compound; symmetry; case; theory; remark; result; expt.
Hf1 Zr4; Immm, #71; (010) biaxial strain, ε = -1%; r²SCAN+SOC; -; calculated energy band gap 0.00 eV; -
Co3 Cu1 Ti4; Pmmm, #47; +1.5% [100]/[010] shear strain; EAM (force field); without LO-TO splitting; maximum zone-center phonon frequency (no LO-TO splitting) 306 cm⁻¹; -
Si1 Sr1 Zn1; P6_3/mmc, #194; same cell size and shape as BaZnSi; r²SCAN; -; "electronic DOS in a window of about ±0.2 eV centered on the Fermi energy 0.264 states/eV per atom; polarization-averaged intraband plasma energy 2.182 eV; ħω_p,ab 2.525 eV; Drude plasma energy ħω_p along the c axis 1.240 eV; bulk resistivity × MFP, directional mean 48.51 10⁻¹⁶ Ω m²; basal-plane resistivity scaling figure of merit (ρ0λ) 38.02 10⁻¹⁶ Ω m²"; -
Ga1 Ir1 Ru1 V1; F-43m, #216; -; GGA-PBEsol; -; Debye temperature (elastic) 345.3 K; -
L12 Fe3Ga; Pm-3m, #221; -; optB86b-vdW; -; net spin moment 1.72 μ_B/atom; -
rutile-type ZrO2; -; under an applied pressure of 8 GPa; rigid-ion Morse (force field); without LO-TO splitting; maximum zone-center phonon frequency (no LO-TO splitting) 980 cm⁻¹; ZrO2 (monoclinic, P21/c) at ambient pressure: highest zone-centre phonon = 757 cm⁻¹ (highest Raman-active mode, Raman spectroscopy)
PtAg; P63/mmc; -; GGA-PBEsol; -; electron-phonon resistivity at 300 K 4.2 μΩ·cm; -
Ag1 Au2 Zn1; P4/mmm, #123; under an applied pressure of 6 GPa; r²SCAN; without LO-TO splitting; maximum zone-center phonon frequency (no LO-TO splitting) 186 cm⁻¹; -
Mo9 Nb1 W2; Immm, #71; (010) biaxial strain, ε = +1.5%; r²SCAN; without LO-TO splitting; maximum zone-center phonon frequency (no LO-TO splitting) 269 cm⁻¹; -
B1 Pt1 Rh2 Y1; P4/mmm, #123; -; r²SCAN; without LO-TO splitting; maximum zone-center phonon frequency (no LO-TO splitting) 578 cm⁻¹; -
Rh2 Ta1; Cmmm, #65; (001) biaxial strain, ε = +1.6%; r²SCAN; without LO-TO splitting; maximum zone-center phonon frequency (no LO-TO splitting) 233 cm⁻¹; -
Cu4 In1 Sn1; F-43m, #216; -; GGA-PBEsol; -; calculated energy band gap 0.00 eV; -